Formula & Space group & Case & Theory & Electron affinity (EA) [eV] \\
\hline
Bi$_2$Sb$_4$Se$_6$Te$_3$ & #12 & isolated sheet, number of layers: 1 & PBE+D3(BJ) & 4.6 \\